crystal, space group, case, method, remark, result
Al3 Zr1, "I4/mmm, No. 139", "self-supporting film (orientation (101), thickness 1.22 nm), D023, 25 atomic planes, Al on top and bottom, termination cut 0.49 Å over the next Al layer", RPBE on rescaled r2SCAN geometries, this method missed its lab check on elements' work functions, Φ 4.51 eV
CH3O adsorbed on Si/Ti-terminated Ti5Si3(0001), -, simulation cell of 1.44 nm² in the surface plane, rev-vdW-DF2, the program warned about an electronic state, work function for an areal density of 5.6 adsorbates per nm² 3.33 eV; mean atoms-in-molecules (Bader) net charge per adsorbate at 5.6 per square nanometre -0.60 e
ScAl, Pm-3m, "free-standing 1.52 nm diameter [100] nanowire, 32 atoms per repeat, as Al16Sc16", r2SCAN, "this method missed its lab check on elements' work functions; magnetic here, unlike the bulk, perhaps spuriously", Φ 3.58 eV
reconstructed clean C54-TiSi2(001) after adsorption of 11.5 O per nm², -, lateral cell area of 1.57 nm², r2SCAN+rVV10, "a rebuilt layer, which a real surface needn't reach; r2SCAN+rVV10's magnetism here may be an artefact", WF 4.50 eV; change in work function from the unmodified surface -0.01 eV
Si2 Ta1, "P6_222, No. 180", "self-supporting film (orientation (10-10), thickness 0.78 nm), 11-atomic-layer slab with two Si-terminated surfaces, each cleaved 0.66 Å above the underlying Si layer", PBEsol on rescaled r2SCAN geometries, this method missed its lab check on elements' work functions, Φ 4.48 eV
Nb1 P1, "I4_1md, No. 109", "self-supporting film (orientation (112), thickness 1.09 nm), asymmetric slab of 10 atomic layers, ordered Cl adlayer (3.4 atoms/nm²) on the Nb-terminated top surface", PBEsol on rescaled r2SCAN geometries, this method missed its lab check on elements' work functions, WF (avg. of top and bottom faces) 4.61 eV